We ran DFT-HSE06 on a Sn substitutional neighboring an Au substitutional (SnSi–AuSi) in diamond cubic silicon (charge +1, spin 1, about C3v symmetry, nucleus: Si with 4 Si at 2.35 to 2.36 Å, 7.72 Å from the atom with the most spin, mean of 6 alike) (remark: the ground state is unsure; the isotropic part lacks core polarization) and found that its ²⁹Si A-tensor principal component of least magnitude is -1.51 MHz, its ²⁹Si hyperfine parameter A_2 (principal values ordered by magnitude) is -1.64 MHz and its largest-magnitude principal value of the ²⁹Si hyperfine tensor is -4.60 MHz.
We ran DFT-HSE06 on C on Si's site next to O on C's site in 4H-SiC in P63mc (4H polytype, charge +1, spin 1/2, on the hexagonal site of C and the quasi-cubic site of Si, about Cs symmetry, nucleus: Si with 4 C at 1.87 to 1.91 Å, 2.67 Å from the atom with the most spin, mean of 2 alike) (remark: the isotropic part lacks core polarization) and found that its ²⁹Si A-tensor principal component of least magnitude is -66.3 MHz, its ²⁹Si hyperfine parameter A_2 (principal values ordered by magnitude) is -67.7 MHz and its largest-magnitude principal value of the ²⁹Si hyperfine tensor is -80.4 MHz.